compound & symmetry & system & method & result \\
\hline
triclinic Na4NbO5 & P-1 & start: HSE06 & spin-polarised G₀W₀@HSE06 (with r2SCAN+U's spin-orbit coupling added) & conduction band edge spin splitting (HSE06+G0W0 with SOC) 3.48 eV; separation between the CBM and the lowest empty d state in spin-orbit-corrected one-shot GW starting from HSE06 3.50 eV \\
Fe9O10 & P-1 & - & spin-polarised G₀W₀@HSE06 (with PBEsol+U's spin-orbit coupling added) & conduction band edge spin splitting (HSE06+G0W0 with SOC) 0.91 eV; HSE06+G0W0 band gap with spin-orbit coupling 1.61 eV; separation between the CBM and the lowest empty d state in spin-orbit-corrected one-shot GW starting from HSE06 0.00 eV \\